Compound & Case & Theory & Remark & ¹⁷O quadrupole coupling C_Q (eQV_zz/h) [MHz] & Electric field gradient asymmetry parameter \\
\hline
InGaZnO$_4$ (amorphous, low density, 5.24 g/cm³) & O atom (neighbours Zn at 1.85 Å (which has 3 O), Ga at 1.90 Å (5 O), Ga at 1.95 Å (4 O); 3.53 Å from the defect) at an O vacancy (charge 0; the missing O was bonded to 1 In, 1 Ga and 1 Zn; nearest metals Ga at 1.5 Å, In at 1.9 Å, Zn at 3.0 Å, Zn at 3.4 Å and Zn at 3.7 Å) & DFT (r2SCAN) & such values missed their lab check; a learned potential made the glass & 5.87 & 0.13 \\